Simulation summary

Within r2SCAN+rVV10, a shorted capacitor of wurtzite AlN (0001) between Pt(111) electrodes (8 cation planes thick, fcc Pt strained to fit the film, abrupt single-domain model, with 1 N removed and 1 O added for each outermost cation at its top interface, polarized away from the top interface, at the interface that the polarization points toward) (remark: not checked against measurements; an electrode reconstructed) is found to have an areal number density of film Al to electrode Pt contacts of 24.0 per nm², a shortest Al(film)–Pt(electrode) distance of 2.51 Å and a mean interfacial bond length between film Al and electrode Pt of 2.72 Å. Within r2SCAN+rVV10, a wurtzite Al0.67Sc0.33N(0001) thin-film capacitor with its top and bottom Pt(111) electrodes shorted together (8 cation planes thick, ordered alloy with zigzag chains of the rarer cation, fcc Pt strained to fit the film, abrupt single-domain model, with Sc in place of all the outermost cations at its top interface, polarized toward the top interface, at the interface that the polarization points away from) (remark: not checked against measurements) is found to have an areal number density of film Al to electrode Pt contacts of 21.7 per nm², a shortest Al(film)–Pt(electrode) distance of 3.02 Å and a mean interfacial bond length between film Al and electrode Pt of 3.06 Å.